Compound; Symmetry; System; Theory; Remark; a_iso(⁷³Ge) [MHz]; b(⁷³Ge) (hyperfine tensor with A∥ = a + 2b) [MHz]
zinc-blende Si₀.₅Ge₀.₅; F4̄3m; zinc dopant on a silicon site, an ordered alloy, charge -1, spin 1/2, about Cs symmetry, nucleus: Ge with 3 Si at 2.38 to 2.41 Å and 1 Zn at 2.39 Å, 3.93 Å from the atom with the most spin, mean of 2 alike; PBEsol on HSE06 geometries; "probably depends on the cell's size; the isotropic part lacks core polarization"; -2.68; -1.37
rutile GeO2; P42/mnm; As on Ge's site next to a vacancy of Ge, charge -2, spin 1/2, about C1 symmetry, nucleus: Ge with 6 O at 1.87 to 1.92 Å, 1.92 Å from the atom with the most spin; DD-PBE0 on HSE06 geometries; the isotropic part lacks core polarization; 10.9; 0.27